DFT results

TiSeTe (F-43m) by PET-OMAD-S (machine-learned potential) (remark: without LO-TO splitting) → maximum zone-center phonon frequency (no LO-TO splitting) 282 cm^-1
Zn₂SrO₃ (Immm) by rigid-ion Morse (force field) (remark: without LO-TO splitting) → maximum zone-center phonon frequency (no LO-TO splitting) 644 cm^-1